DFT results

* Ag2Cu3 in P4/mmm: PET-OMAD-S (machine-learned potential) bulk modulus B_0 134 GPa
* IrPd2Zn5 in I4/mmm: HSE06 near-Fermi-level density of states (DOS, window half-width ≈ 0.4 eV) 0.223 states/eV per atom
* CdSnPAs in I212121, Sb dopant on an As site, 1 in 8: optB88-vdW (remark: doubtful: it includes the strain energy of another functional's geometry) ΔE_sub 0.41 eV
* Zr2PdS4 in I41/amd, neutral interstitial S, 28-atom cell: HSE06 theoretical HOMO-LUMO energy gap ΔE_HL 0.000 eV
* zinc indium selenide in P3m1: PET-OMat-S+D3(BJ) (machine-learned potential) E_form -0.50 eV/atom
* Ga4B3As7 in Cm, neutral Ga monovacancy (site 3 of 4), 42-atom cell, from the pure elements: SevenNet-0 (machine-learned potential) formation energy 0.79 eV
* Cs2K3CuBi2 in R3m: HSE06 theoretical band gap 0.89 eV
* U2O2Te in I4/mmm, (101) surface, 11.1 Å film: PBEsol ⟨d_NN⟩ 2.414 angstrom, extent of the slab's atomic coordinates along the surface normal 9.510 angstrom, smallest interatomic separation 2.138 angstrom
* ZrTa2N4 in Cmcm, neutral N monovacancy (next to 2 Ta and 2 Zr), 42-atom cell: r2SCAN+SOC near-Fermi-level density of states (DOS, window half-width ≈ 0.4 eV) 0.337 states/eV per atom
* HfNi4 in I4/m: r2SCAN c33 241.7 GPa, c44 90.88 GPa, polycrystalline Poisson's ratio ν (Hill average) 0.371, longitudinal wave velocity of the polycrystalline aggregate 4.916 km s⁻¹, aggregate shear-wave velocity V_S 2.227 km s⁻¹, Debye characteristic temperature from elastic data 323.9 K
* Zr2VSe6, Sb dopant on a Se site in a sheet, 1 in 24: PBEsol near-Fermi-level density of states (DOS, window half-width ≈ 0.4 eV) 0.469 states/eV per atom, spin polarisation of the electronic states near the Fermi level 59.86 %, net μ_spin per cell 6.982 Bohr magnetons, maximum local spin moment 1.509 Bohr magnetons
* Ca8PtIn2 in P-1, Ga dopant on an In site, 1 in 6: r2SCAN near-Fermi-level density of states (DOS, window half-width ≈ 0.4 eV) 0.680 states/eV per atom
* Sr2Au2Bi in Cmmm, (110) surface, 9.0 Å film: PBEsol surface energy γ 0.87 J m-2
* CoNi3Cu2 in P4mm, (110) surface, 7.0 Å film: PBEsol surface energy γ 2.45 J m-2
* Sc6Se2S3 in C2/m, (010) surface, 16.4 Å film: LDA (remark: doubtful: it includes the strain energy of another functional's geometry) surface energy γ 1.33 J m-2
* PdAu2In in I-4m2, (100) surface, 10.3 Å film: optB86b-vdW (remark: doubtful: it includes the strain energy of another functional's geometry) surface energy γ 1.24 J m-2
* ordered CdS0.2Se0.6Te0.2 in R3m: Stillinger-Weber (force field) Hill-averaged shear modulus G_H 28.86 GPa, polycrystalline Young's modulus (Hill) 72.93 GPa, c11 90.36 GPa, c12 31.85 GPa, c13 29.99 GPa, c33 98.57 GPa
* Ir5Rh4 in Immm: r2SCAN near-Fermi-level density of states (DOS, window half-width ≈ 0.2 eV) 1.019 states/eV per atom
* UIr2Si2 in P4/nmm: PBEsol (remark: not the ground state) a-axis lattice constant 4.058 angstrom, c-axis length 9.807 angstrom, ρ 13.96 g/cm3, ⟨d_NN⟩ 2.512 angstrom, smallest interatomic separation 2.333 angstrom [expt.: a = 4.085, c = 9.835 Å (CaBe2Ge2 type)]
* Ru7Rh2Pt5 in P3m1, Fe substituting for Rh (next to 3 Pt, 6 Rh and 3 Ru), 25% Fe: PBEsol near-Fermi-level density of states (DOS, window half-width ≈ 0.4 eV) 1.125 states/eV per atom, spin polarisation of the electronic states near the Fermi level 1.63 %, maximum local spin moment 2.196 Bohr magnetons
* Ba3SnN in P63/mmc: PBEsol near-Fermi-level density of states (DOS, window half-width ≈ 0.2 eV) 0.922 states/eV per atom, Hill-averaged shear modulus G_H 9.45 GPa, polycrystalline Young's modulus (Hill) 25.21 GPa, c11 44.19 GPa, c12 19.71 GPa, c13 7.64 GPa
* titanium monosulfide in P-6m2, Re dopant on a Ti site, 1 in 18: r2SCAN near-Fermi-level density of states (DOS, window half-width ≈ 0.4 eV) 0.379 states/eV per atom
* ZrSn2S5Se in Cm, sheet, 1 layer: LDA directionally averaged hole effective mass (harmonic mean) 0.253 m_e
* ScCrS3 in R-3, neutral Sc-on-Cr antisite, 30-atom cell: r2SCAN net μ_spin per cell 15 Bohr magnetons, maximum local spin moment 2.860 Bohr magnetons